First-principles data

[r²SCAN] WCr3Al2C2 (P3m1), (11-20) surface, 7.2 Å film (remark: doubtful): work function = 4.11 eV
[GGA-PBEsol] hexagonal Y6GaAs2(10-10) (No. 189), 6.8 Å film: work function = 3.00 eV
[HISS] trigonal Nb2Se3 (No. 156), 2D form, 2 layers (remark: doubtful): work function = 5.45 eV
[AM05] monoclinic PdAuAg4(100) (No. 12), 12.8 Å film (remark: doubtful): work function = 4.08 eV
[HSE12] orthorhombic La3Pd(110) (No. 63), 7.3 Å film: work function = 2.73 eV
[GGA-PBEsol] orthorhombic NiGe (Pnma), (010) surface, 3.4 Å film: work function = 4.86 eV
[BEEF-vdW] tetragonal HfCoSi(100) (No. 129), 9.2 Å film: work function = 4.20 eV
[HSE] tetragonal Ni2AuSn(101) (No. 139), 13.2 Å film: work function = 4.65 eV
[GGA-PBEsol] tetragonal Zr3Au(110) (No. 123), 4.5 Å film: work function = 4.00 eV
[HISS] orthorhombic Pd8AuIn2(001) (No. 71), 6.0 Å film: work function = 4.62 eV
[GGA-PBEsol] orthorhombic FeCoNi(001) (No. 62), 3.7 Å film: work function = 4.17 eV
[GGA-PBEsol] tetragonal Mg2Pd(101) (No. 140), 8.4 Å film: work function = 3.84 eV
[HSE] Mg4LaIr2 (P42/mnm), (001) surface, 10.0 Å film: work function = 3.55 eV
[r²SCAN] tetragonal V3Rh2(101) (No. 139), 8.6 Å film: work function = 4.35 eV
[GGA-PBEsol] orthorhombic Ta3Al(001) (No. 63), 7.0 Å film: work function = 4.84 eV
[r²SCAN] orthorhombic vanadium monoboride(001) (No. 62), 4.3 Å film: work function = 4.25 eV
[r²SCAN] cubic Ba2Sr6Au(111) (No. 225), 7.0 Å film: work function = 2.57 eV
[HSE] α-polonium(001), 9.9 Å film: work function = 4.32 eV
[r2SCAN+D4+SOC] tetragonal BaGa(100) (No. 139), 7.3 Å film: work function = 2.85 eV
[GGA-PBEsol] WC-type HfS (P-6m2), (11-20) surface, 10.1 Å film: work function = 3.75 eV
[LDA+SOC] cubic VMnCoSi(110) (No. 216), 4.0 Å film (remark: doubtful): work function = 4.90 eV
[GGA-PBEsol] TaRh3, slab model of the (111) surface, about 11 Å thick, with Pd for the outermost Rh: work function = 5.15 eV
[GGA-PBEsol] CaLa2Cu2O6 (I4/mmm), (101) surface, 7.4 Å film: work function = 4.31 eV
[r²SCAN] MoPt2Si2Ge, slab model of the (010) surface, about 9 Å thick (on the ordered crystal's own axes), with V for the outermost Si: work function = 3.72 eV
[GGA-PBEsol] tetragonal Ir4PtAl5(110) (No. 123), 6.2 Å film: work function = 5.05 eV
[r²SCAN] tetragonal Sc4HfNi5(110) (No. 123), 8.8 Å film: work function = 3.57 eV
[GGA-PBEsol] tetragonal Ta2Mo(100) (No. 129), 8.0 Å film: work function = 3.92 eV
[GGA-PBEsol] tetragonal La4Ag3Sn(100) (No. 139), 5.4 Å film: work function = 2.86 eV
[HSE] rhombohedral CaAg2Ga(10-10) (No. 166), 3.9 Å film: work function = 3.30 eV
[r²SCAN] orthorhombic Zr6Ru5Pd(001) (No. 71), 6.9 Å film: work function = 4.25 eV
[GGA-PBEsol] Cu2NiO3 (Pmmn), (010) surface, 4.7 Å film (remark: not the ground state): work function = 4.66 eV
[GGA-PBEsol] Pd8Al, slab model of the (001) surface, about 8 Å thick, with In for the outermost Al: work function = 5.09 eV